- Y3Co2Al9 (Immm, No. 71): DFT-LDA density of states N(E) averaged over approximately EF ± 0.4 eV 0.440 states/eV per atom
- Sc2HfRu3 (P-3m1, No. 164), neutral Ru-site vacancy (V_Ru) (next to 3 Hf and 5 Sc), 36-atom host supercell: HSE06 hybrid DFT density of states N(E) averaged over approximately EF ± 0.4 eV 0.436 states/eV per atom
- scandium monoxide (R-3m, No. 166), Ta replacing Sc (Ta_Sc) (6-fold site), doped with 7.14% tantalum: HSE06 hybrid DFT calculated HOMO-LUMO gap 0.081 eV
- GdPd2Si (Pnma), (100) surface, 11.0 Å film: DFT (PBEsol) magnetic moment per atom 1.8 μ_B/atom
- PtIn2 (Fm-3m, No. 225), W replacing Pt (W_Pt), 1 in every 8 substituted: DFT-LDA density of states N(E) averaged over approximately EF ± 0.4 eV 0.464 states/eV per atom
- Ba2Pt3 (Cmce), (110) surface, 9.7 Å film: r2SCAN meta-GGA workfunction 2.8 eV
- TiNiAl5 (P4/mmm, No. 123): HSE06 hybrid DFT density of states N(E) averaged over approximately EF ± 0.4 eV 0.365 states/eV per atom
- Ti3Pd4 (I4/mmm, No. 139): MEAM (force field) (remark: without LO-TO splitting) maximum zone-center phonon frequency (no LO-TO splitting) 265 1/cm
- CsCrSe2 (R-3m, No. 166), neutral Se-site vacancy (V_Se), 52-atom host supercell: r2SCAN+rVV10 total magnetization of the cell 41 μB, largest local magnetic moment (spin contribution) 3.487 μB
- Li2CdCoN2 (Cm, No. 8): PBEsol+SOC calculated Eg 0.0 eV
- Nb2CN (Cmc21, No. 36), neutral N-site vacancy (V_N), 32-atom cell, μi = μi(pure element): HSE06 hybrid DFT (remark: doubtful: it includes the strain energy of another functional's geometry) formation enthalpy 3.3 eV
- KCrC4H4O10 (C2/m, No. 12): r2SCAN meta-GGA calculated largest spacing between adjacent energy levels near the Fermi level 3.303 eV, calculated HOMO-LUMO gap 3.303 eV
- kotulskite (palladium monotelluride), (10-10) surface plane, 7.2 Å thick: HSE06 hybrid DFT (remark: doubtful: it includes the strain energy of another functional's geometry) E_surf 0.3 J/m²
- V2Au (C2/m, No. 12), (001) surface plane, 11.8 Å thick: GAM (remark: doubtful: it includes the strain energy of another functional's geometry) E_surf 1.5 J/m²
- Hg7STe6 (I-4m2, No. 119): r2SCAN meta-GGA cell length a 4.608 Å, c 44.91 Å
- LaCuAuGe2 (I-4m2, No. 119), neutral Cu-site vacancy (V_Cu), 25-atom host supercell: r2SCAN meta-GGA density of states N(E) averaged over approximately EF ± 0.4 eV 0.311 states/eV per atom
- HfTiSnS6 (Cm, No. 8): r2SCAN0 calculated Eg 2.2 eV
- MgRhSb (F-43m, No. 216), (110) surface plane, 6.6 Å thick: r2SCAN meta-GGA workfunction 4.3 eV
- MgVRu2 (P4/mmm), neutral V vacancy, 32-atom cell: HSE06 hybrid DFT density of states N(E) averaged over approximately EF ± 0.4 eV 0.593 states/eV per atom
- BaZnSe2 (Pnma, No. 62), (001) surface plane, 22.8 Å thick: HSE06 hybrid DFT E_surf 0.5 J/m²
- La5Sn3O (P63/mcm, No. 193): DFT-LDA density of states N(E) averaged over approximately EF ± 0.4 eV 0.709 states/eV per atom
- YSeO3F (P21/c, No. 14), S replacing Se (S_Se), 1 in every 4 substituted: r2SCAN+rVV10 substitution energy E_sub -1.1 eV
- NiPtSi2 (Pmn21, No. 31): r2SCAN meta-GGA ρ_calc 9.470 g/cm3, mean nearest-neighbour distance 2.347 Å, cell length a 3.484 Å, lattice parameter b 5.367 Å, c 5.814 Å, mean nearest-neighbour (NN) distance of nickel for a coordination number of 10 2.581 Å
- HfSeH2 (R-3m, No. 166), two-dimensional (2D) nanosheet, 1L nanosheet: rVV10 mh* (harmonic average over directions) 0.417 m₀